crystal  system  theory  remark  result
Al2O3 on the As-terminated (001) face of In0.5Ga0.5As  As atom (bonded to 1 H at 1.53 Å, 2 Ga at 2.49 to 2.50 Å and 1 In at 2.66 Å; bonded to the added H; 9.7 Å into the In0.5Ga0.5As from the other interface) at interstitial H (charge +1; 9.0 Å into the In0.5Ga0.5As from the interface) in a stack  r2SCAN ΔSCF on HSE06 geometries  atoms' shifts narrowly missed their lab check; one small model of the interface; the alloy is an ordered stand-in  core-level As 3d binding-energy shift (relative to the same atom without the defect) 0.89 eV
cubic GaAs  Be replacing Ga neighboring O replacing As, charge 0, atom: As with 1 Be at 2.21 Å and 3 Ga at 2.45 to 2.46 Å, 2.2 Å from the defect  PBEsol ΔSCF on r2SCAN geometries  such values missed their lab check; one k-point can split like atoms by about 0.3 eV  core-level As 3d binding-energy shift (relative to the perfect crystal) -0.16 eV